Simulation summary

crystal; space group; case; method; remark; result
Zn2Mg5O7; No. 166; -; MACE-MPA-0 (machine-learned potential); -; formation energy -2.43 eV/atom
hcp Re; -; (0001)-plane biaxial strain: -0.75%; GGA-PBEsol; doubtful; ⟨vF⟩ 5.434 10⁵ m/s
SnMgCS; No. 160; -; GGA-PBEsol; -; formation energy 0.36 eV/atom
GaS; -; nanosheet, in-plane strain: +3%, biaxial; GGA-PBE; -; "E_strained − E_unstrained 14.08 meV per atom; mean in-plane stress (σxx + σyy)/2 (negative in compression) 2.631 N/m"